Calculated properties

crystal, symmetry, system, method, remark, "initial-state chemical shift of the tin 3d binding energy for one atom 4.7 Å from the centre of the defect, referenced to the perfect lattice [eV]", "initial-state chemical shift of the tin 3d binding energy for one atom 4.9 Å from the centre of the defect, referenced to the perfect lattice [eV]"
rutile SnO2, P42/mnm, "Ga substitutional on Sn paired with a Ta substitutional on Sn (Ga_Sn–Ta_Sn), charge state 0", DFT-r2SCAN, "such values missed their lab check, which had only other elements", -0.13, 0.15